First-principles data

- TlCoCl<sub>3</sub> in #194, up-up-down-down antiferromagnetic order: WC magnetic moment 0.00 Bohr magnetons per atom
- AlB2-type MnB<sub>2</sub> in #191, under +2.25% shear between [1-100] and [0001]: HSE electronic DOS in a window of about ±0.4 eV centered on the Fermi energy 0.070 states/eV per atom